Calculated properties

Compound	Case	Functional	Remark	Result
isolated system of one neutral cadmium atom and one neutral platinum atom	lowest-energy state found, classical scattering from the repulsive branch, Cd incident on Pt at rest, as a function of laboratory energy	scalar-relativistic r2SCAN	not checked against measurements	Sn at 158 eV 406 eV Å²; Sn at 473 eV 800 eV Å²; Sn at 1576 eV 1540 eV Å²; Sn at 4729 eV 2620 eV Å²
isolated system of one neutral yttrium atom and one neutral tantalum atom	lowest-energy state found, classical scattering from the repulsive branch, Ta incident on Y at rest, as a function of laboratory energy	scalar-relativistic r2SCAN	not checked against measurements	Sn at 304 eV 662 eV Å²; Sn at 911 eV 1300 eV Å²; Sn at 3035 eV 2480 eV Å²; Sn at 9106 eV 4130 eV Å²
isolated system of one neutral manganese atom and one neutral gallium atom	lowest-energy state found, classical scattering from the repulsive branch, Ga incident on Mn at rest, as a function of laboratory energy	scalar-relativistic r2SCAN	not checked against measurements	Sn at 227 eV 401 eV Å²; Sn at 681 eV 729 eV Å²; Sn at 2269 eV 1250 eV Å²; Sn at 6807 eV 1940 eV Å²
isolated system of one neutral strontium atom and one neutral yttrium atom	lowest-energy state found, classical scattering from the repulsive branch, Y incident on Sr at rest, as a function of laboratory energy	scalar-relativistic r2SCAN	not checked against measurements	Sn at 201 eV 520 eV Å²; Sn at 604 eV 947 eV Å²; Sn at 2015 eV 1630 eV Å²; Sn at 6044 eV 2540 eV Å²
isolated system of one neutral chromium atom and one neutral bismuth atom	lowest-energy state found, classical scattering from the repulsive branch, Cr incident on Bi at rest, as a function of laboratory energy	scalar-relativistic r2SCAN	not checked against measurements	Sn at 125 eV 200 eV Å²; Sn at 375 eV 370 eV Å²; Sn at 1249 eV 665 eV Å²; Sn at 3746 eV 1080 eV Å²
isolated system of one neutral beryllium atom and one neutral nitrogen atom	lowest-energy state found, classical scattering from the repulsive branch, Be incident on N at rest, as a function of laboratory energy	scalar-relativistic r2SCAN	not checked against measurements	Sn at 164 eV 77.4 eV Å²; Sn at 493 eV 98.0 eV Å²; Sn at 1643 eV 113 eV Å²; Sn at 4930 eV 101 eV Å²
isolated system of one neutral rubidium atom and one neutral barium atom	lowest-energy state found, classical scattering from the repulsive branch, Rb incident on Ba at rest, as a function of laboratory energy	scalar-relativistic r2SCAN	not checked against measurements	Sn at 162 eV 468 eV Å²; Sn at 487 eV 832 eV Å²; Sn at 1622 eV 1450 eV Å²; Sn at 4867 eV 2300 eV Å²
isolated system of one neutral sodium atom and one neutral cobalt atom	lowest-energy state found, classical scattering from the repulsive branch, Na incident on Co at rest, as a function of laboratory energy	scalar-relativistic r2SCAN	not checked against measurements	Sn at 139 eV 150 eV Å²; Sn at 417 eV 256 eV Å²; Sn at 1390 eV 401 eV Å²; Sn at 4170 eV 557 eV Å²
isolated system of one neutral yttrium atom and one neutral iridium atom	lowest-energy state found, classical scattering from the repulsive branch, Y incident on Ir at rest, as a function of laboratory energy	scalar-relativistic r2SCAN	not checked against measurements	Sn at 146 eV 304 eV Å²; Sn at 439 eV 619 eV Å²; Sn at 1463 eV 1220 eV Å²; Sn at 4388 eV 2030 eV Å²
isolated system of one neutral calcium atom and one neutral gold atom	lowest-energy state found, classical scattering from the repulsive branch, Au incident on Ca at rest, as a function of laboratory energy	scalar-relativistic r2SCAN	not checked against measurements	Sn at 591 eV 729 eV Å²; Sn at 1774 eV 1380 eV Å²; Sn at 5915 eV 2560 eV Å²; Sn at 17744 eV 4050 eV Å²
isolated system of one neutral aluminum atom and one neutral gallium atom	lowest-energy state found, classical scattering from the repulsive branch, Ga incident on Al at rest, as a function of laboratory energy	scalar-relativistic r2SCAN	not checked against measurements	Sn at 358 eV 436 eV Å²; Sn at 1075 eV 769 eV Å²; Sn at 3584 eV 1270 eV Å²; Sn at 10752 eV 1760 eV Å²
isolated system of one neutral helium atom and one neutral tin atom	lowest-energy state found, classical scattering from the repulsive branch, He incident on Sn at rest, as a function of laboratory energy	scalar-relativistic r2SCAN	not checked against measurements	Sn at 103 eV 11.6 eV Å²; Sn at 310 eV 17.1 eV Å²; Sn at 1034 eV 23.3 eV Å²; Sn at 3101 eV 25.9 eV Å²
isolated system of one neutral cadmium atom and one neutral xenon atom	lowest-energy state found, classical scattering from the repulsive branch, Cd incident on Xe at rest, as a function of laboratory energy	scalar-relativistic r2SCAN	not checked against measurements	Sn at 186 eV 525 eV Å²; Sn at 557 eV 1010 eV Å²; Sn at 1856 eV 1920 eV Å²; Sn at 5569 eV 3090 eV Å²
isolated system of one neutral rubidium atom and one neutral palladium atom	lowest-energy state found, classical scattering from the repulsive branch, Pd incident on Rb at rest, as a function of laboratory energy	scalar-relativistic r2SCAN	not checked against measurements	Sn at 225 eV 514 eV Å²; Sn at 674 eV 1010 eV Å²; Sn at 2245 eV 1910 eV Å²; Sn at 6735 eV 2990 eV Å²
isolated system of one neutral rhenium atom and one neutral platinum atom	lowest-energy state found, classical scattering from the repulsive branch, Re incident on Pt at rest, as a function of laboratory energy	scalar-relativistic r2SCAN	not checked against measurements	Sn at 195 eV 517 eV Å²; Sn at 586 eV 1060 eV Å²; Sn at 1954 eV 2160 eV Å²; Sn at 5863 eV 3830 eV Å²
isolated system of one neutral cobalt atom and one neutral osmium atom	lowest-energy state found, classical scattering from the repulsive branch, Co incident on Os at rest, as a function of laboratory energy	scalar-relativistic r2SCAN	not checked against measurements	Sn at 131 eV 188 eV Å²; Sn at 393 eV 376 eV Å²; Sn at 1310 eV 740 eV Å²; Sn at 3929 eV 1250 eV Å²